Ti<sub>5</sub>NbC<sub>3</sub>N<sub>3</sub> [No. 156], neutral titanium antisite on the niobium site (Ti<sub>Nb</sub>), 48 atoms/cell by r2SCAN meta-GGA -> mean outward shift of the defect site's first shell of neighbours -0.035 Å, largest shift of a host atom 0.038 Å
CoNi<sub>3</sub>Cu<sub>2</sub>Al<sub>6</sub> [No. 38], neutral nickel vacancy (V<sub>Ni</sub>) (site 1 of 3), 24 atoms/cell by r2SCAN meta-GGA -> mean outward shift of the defect site's first shell of neighbours -0.019 Å, largest shift of a host atom 0.044 Å
Ba<sub>3</sub>MnNb<sub>2</sub>O<sub>9</sub> [No. 164], neutral oxygen vacancy (V<sub>O</sub>) (next to 2 Nb), 30 atoms/cell by r2SCAN meta-GGA -> mean outward shift of the defect site's first shell of neighbours 0.097 Å, largest shift of a host atom 0.098 Å
LaZrGe [No. 139], neutral zirconium vacancy (V<sub>Zr</sub>), 30 atoms/cell by r2SCAN meta-GGA -> mean outward shift of the defect site's first shell of neighbours -0.108 Å, largest shift of a host atom 0.460 Å